Y2MnSe4 [Fd-3m] by PBEsol+DMFT => largest lasting magnetic moment of any d shell in the paramagnetic regime 4.811 μB, maximum instantaneous local moment of a d shell 4.831 μB
BaMn2Ge2 (101) [I4/mmm], slab thickness = 3.8 Å by HISS => D(E) averaged from about 0.2 eV below to about 0.2 eV above EF 0.178 states/eV per atom, spin polarization near EF 100 %, largest atomic spin magnetic moment 4.136 μB
B2NP [Pmn21], (100) surface, 7.2 Å film by HISS => ionization potential 6.48 eV
ScZr8 [I4/mmm] by MACE-MPA-0 (machine-learned potential) => G_VRH 24.70 GPa, aggregate Young's modulus Y (VRH) 67.01 GPa, elastic tensor component C11 127.5 GPa, elastic tensor component C12 34.92 GPa, elastic tensor component C13 71.60 GPa, elastic tensor component C33 89.76 GPa
Nb2Sn (001) [I4/mmm], slab thickness = 13.6 Å by HISS => WF 3.71 eV
MoRh2Co [I4/mmm] by hybrid DFT (HSE06) => D(E) averaged from about 0.2 eV below to about 0.2 eV above EF 0.429 states/eV per atom, spin polarization near EF -20.03 %, largest atomic spin magnetic moment 2.338 μB
Sc4CoCu3 [P4/mmm] by hybrid DFT (HSE06) (remark: doubtful: it includes the strain energy of another functional's geometry) => E_form -0.32 eV atom⁻¹
B2 ruthenium monosilicide, sodium atom occupying a silicon lattice site (NaSi), sublattice concentration 1/16 by DFT (r2SCAN) => lattice constant a 2.919 Å, average distance from the dopant site to its 8 nearest neighbors 2.630 Å, relative change in volume per atom 0.532 %
CaNb6Sn6 [P6/mmm], gallium atom occupying a tin lattice site (GaSn) (site 1 of 3), sublattice concentration 1/12 by r²SCAN+SOC (remark: doubtful: it includes the strain energy of another functional's geometry) => ΔE_sub 0.37 eV
Ba2Cd2As3 [C2/m], Zn substituting for Cd (site 2 of 2), 1 in 12 by hybrid DFT (HSE06) => ΔE_sub 0.02 eV
HfZr3Al2C2 [P3m1] by hybrid DFT (HSE06) => D(E) averaged from about 0.4 eV below to about 0.4 eV above EF 0.257 states/eV per atom
Sc4FeGa (110) [C2/c], slab thickness = 12.5 Å by hybrid DFT (HSE06) => D(E) averaged from about 0.2 eV below to about 0.2 eV above EF 0.668 states/eV per atom
Rb2AgRhCl6 (10-10) [P-3m1], slab thickness = 12.0 Å by HISS => computed Eg^dir 3.740 eV
AgCuIn2Te4 [I-42m] by hybrid DFT (HSE06) => computed largest gap near EF 0.685 eV, computed occupied-unoccupied gap 0.685 eV
CaO (burnt lime) [P63/mmc], (10-11) facet, slab thickness = 8.3 Å by hybrid DFT (HSE06) => γ_surf 1.24 J/m^2; vs lab value: CaO (Fm-3m): mean surface energy 1.31 J/m² (296 K, total surface energy, heat of solution)
Mg2VIn3S8 [R-3m], neutral interstitial copper (Cu_i), 28-atom host supercell, chemical potentials taken from the elemental phases by SevenNet-0 (machine-learned potential) => defect formation energy 0.41 eV